| crystal | symmetry | system | theory | remark | bulk elastic modulus [GPa] |
|---|---|---|---|---|---|
| Co4PdNi | Cm | - | MACE-MPA-0 (machine-learned potential) | - | 192 |
| NaBiTi2O6 | P4mm | - | DFT (PBEsol) | doubtful: it relaxed to a cell whose proportions differ from the given one's by over 8% | 73 |
| Sc4RuRh | I422 | at 4 GPa | DFT (PBEsol) | - | 117 |
| Sc2Cu2Ga | P4/mbm | - | PET-MAD-S 1.6 (machine-learned potential) | - | 83 |